First-principles data

Calculations on a Sn substitutional on Al (Sn_Al) in wurtzite aluminium nitride (charge 0, spin 1/2, about Cs symmetry, nucleus: Al with 4 N at 1.89 to 1.90 Å, 5.24 Å from the atom with the most spin, mean of 2 alike) with HSE06 hybrid DFT (remark: this charge is never the stable one; the isotropic part lacks core polarization) yield a principal ²⁷Al hyperfine coupling of smallest magnitude of 10.1 MHz, an intermediate-magnitude principal value of the ²⁷Al hyperfine tensor of 10.3 MHz and a principal ²⁷Al hyperfine coupling of largest magnitude of 11.6 MHz. Calculations on the Hf-vacancy pair (Hf_Al–Va_Al) in α-aluminum(III) oxide (charge -1, spin 1/2, about C1 symmetry, nucleus: Al with 6 O at 1.83 to 1.96 Å, 1.87 Å from the atom with the most spin) with HSE06 hybrid DFT (remark: the isotropic part lacks core polarization) yield a principal ²⁷Al hyperfine coupling of smallest magnitude of -21.9 MHz, an intermediate-magnitude principal value of the ²⁷Al hyperfine tensor of -25.3 MHz and a principal ²⁷Al hyperfine coupling of largest magnitude of -26.1 MHz.